DFT results

- alpha-quartz SiO2, defect pair of P at the Si position and F at the O position, in its lowest form at each charge: r2SCAN (remark: not checked against measurements) charge-state -2 relaxation volume, Fermi level pinned to the valence band edge 6.4 Å^3, defect relaxation volume in charge state -2 at E_F = E_CBM -23.4 Å^3, formation energy shift per percent of tensile biaxial (001) strain, q = -2, at E_F = E_V -74 meV/%, strain sensitivity of the defect formation energy under [100] uniaxial tensile stress, signed minimum over orientations (q = -2, Fermi level at VBM) -65 meV/%, upper limit over orientations of the formation energy vs. tensile strain slope, uniaxial stress along [100], charge -2, Fermi energy at the valence band edge -3 meV/%